First-principles data

We ran DD-RSH-CAM on SnGa2MgN4 (space group Pmm2) (ε_[010] = -1.2%, uniaxial) and found that its calculated bandgap is 1.89 eV. When AlCo2Mo (space group Fm-3m) (two-up, two-down spin sequence) is calculated with DFT-PBEsol, the calculated bandgap is 0.00 eV. We ran HISS+SOC on HfPo (space group Fm-3m) and found that its calculated bandgap is 0.00 eV. We ran DFT-HSE06 on MoV2Te6 (space group P-1) (remark: doubtful) and found that its calculated bandgap is 0.00 eV. When InCo2Ti2 (space group P4/mbm) is calculated with SCAN, the calculated bandgap is 0.00 eV. We ran optB88-vdW on Sn2Hf3 (space group P4/mbm) and found that its calculated bandgap is 0.00 eV. When AuZnNi8Mg2 (space group P-4m2) is calculated with DFT-r2SCAN, the calculated bandgap is 0.00 eV. When PtNb2Se6 (space group C2/m) (at 3 GPa) is calculated with GFN1-xTB (tight binding), the calculated bandgap is 0.00 eV. We ran evGW@r²SCAN on InAl5P2As4 (space group P3m1) (uniaxially strained by +2% along [1-100], zero transverse strain) and found that its calculated bandgap is 1.37 eV. We ran DFT-HSE06 on Mg2C3 (space group Pnnm) (-2% biaxial strain in the (001) plane) and found that its calculated bandgap is 2.69 eV. When W2S3Se (space group R3m) (R3m order with 15% unlike pairs) is calculated with HSE06+D3(BJ), the calculated bandgap is 1.36 eV. We ran HISS on GeSnC (space group Imma) and found that its calculated bandgap is 0.00 eV.